DFT results

## zincblende aluminum arsenide [F-43m, no. 216], face: (1 1 0), atoms: as cut
a search for surface states (r2SCAN) results
calculated part of the gap that surface states fill: 0.75 eV
calculated reach of filled surface states into the gap: 0.18 eV
calculated reach of empty surface states into the gap: 0.56 eV

## tetragonal Ga2Sr3O6 [I4/mmm, no. 139], interstitial fluorine atom (F_i)
r2SCAN, against HSE06's band edges results
defect's deepest level, from the nearer band edge: 0.51 eV
defect's acceptor level, above the valence-band top: 0.51 eV

## orthorhombic antiperovskite Ba3SiO
hybrid DFT (HSE06) results
formation energy: -1.3 eV per atom

## triclinic In31PdTe16Se32 [P1, no. 1]
r2SCAN+rVV10 results
volume: 34 Å³ per atom

## orthorhombic Ag2SrGeS4 [I222, no. 23]
DFT (r2SCAN) results
volume: 23 Å³ per atom

## cubic GaMo6Ge [Pm-3, no. 200]
DFT (r2SCAN) results
bulk modulus: 248 GPa

## orthorhombic Al2W3Sc2Si2 [Pnma, no. 62]
DFT (r2SCAN) results
volume: 16 Å³ per atom

## AgC2N3 [P3121]
r2SCAN+rVV10 results
shear modulus: 5 GPa
Young's modulus: 15 GPa

## Co2Ge [Pnma]
DFT (r2SCAN) results
elongation of the equilibrium shape: 1.026
flatness of the equilibrium shape: 1.01
share of the equilibrium shape on its main form of face: 33 %
mean surface energy of the equilibrium shape: 1.47 J/m²
formation energy of a 5 nm particle: 0.146 eV per atom
sphericity of the equilibrium shape: 0.93

## rhombohedral cadmium phosphorus triselenide [R-3, no. 148]
G0W0 with spin-orbit coupling results
calculated band gap: 2.4 eV
lab value: band gap 2.28 eV (rhombohedral)

## monoclinic InAg3Ba4 [Pm, no. 6]
DFT (r2SCAN) results
magnetic moment: 0.0 μB per atom

## cubic Ge3P4 [P-43m, no. 215]
DFT (r2SCAN) results
magnetic moment: 0.0 μB per atom

## orthorhombic As4S4F6 [Pbcm, no. 57]
r2SCAN+rVV10 results
calculated band gap: 2.6 eV

## monoclinic Ag3SrSb2 [C2/m, no. 12], neutral missing strontium atom (v_Sr)
DFT (r2SCAN) results
change of the net moment by a vacancy: 0.00 μB

## orthorhombic Mg2SrO3 [Immm, no. 71], neutral missing oxygen atom (v_O)
DFT (r2SCAN) results
change of the net moment by a vacancy: 0.00 μB

## HfSeS [P3m1]
r2SCAN+rVV10 results
shear modulus: 26 GPa
Young's modulus: 63 GPa

## YRe2 [P63/mmc], (0001) surface
r2SCAN+rVV10 results
surface energy: 2.5 J/m²

## scheelite-type sodium dysprosium tungstate [I-4, no. 82], (114) face
DFT (r2SCAN) results
surface energy: 0.7 J/m²

## trigonal InLaTeO6 [P-31c, no. 163]
DFT (r2SCAN) results
calculated least direct gap: 3.74 eV

## trigonal praseodymium oxysulfide [P-3m1, no. 164]
DFT (r2SCAN) results
bulk modulus: 112 GPa

## hexagonal CdAgCe [P63/mmc, no. 194]
DFT (r2SCAN) results
density: 8.44 g/cm³
energy above competing phases: -13 meV/atom
cohesive energy: 2.95 eV/atom
states at Fermi level: 0.64 per eV per atom

## hexagonal ZnKP [P63/mmc, no. 194]
DFT (r2SCAN) results
density: 3.11 g/cm³
energy above competing phases: -106 meV/atom
cohesive energy: 2.50 eV/atom

## tetragonal strontium magnesium tungstate
an optimally tuned hybrid with spin-orbit coupling results
calculated band gap: 5.2 eV
lab value: optical gap 3.6 eV (onset of absorption, approximate)

## hexagonal GaNb4C3 [P63/mmc, no. 194], (10-10) face
DFT (r2SCAN) results
surface energy: 2.2 J/m²